First-principles data

| crystal | space group | case | theory | result |
|---|---|---|---|---|
| TiW | Cmmm | +2.4% shear strain between [010] and [100] | EAM (force field) | lowest zone-center optical phonon frequency (negative if imaginary) 99.34 1/cm |
| Ti$_{2}$SrSnO$_{6}$ | P4mm, tetragonal | - | PBE | lowest zone-center optical phonon frequency (negative if imaginary) -55.33 1/cm; average ε$_{∞}$ 5.840; long-wavelength index of refraction (isotropic average) 2.417; extraordinary minus ordinary refractive index -0.212 |
| Ge$_{3}$Si | P6$_{3}$mc, hexagonal | [0001], [1-100] shear strain component = +1.5% | PBEsol | lowest zone-center optical phonon frequency (negative if imaginary) 49.69 1/cm |
| K$_{3}$Cl$_{2}$Br | P-3m1, trigonal | +2% (0001) biaxial strain, out-of-plane dimension fixed | PBE | lowest zone-center optical phonon frequency (negative if imaginary) 72.64 1/cm |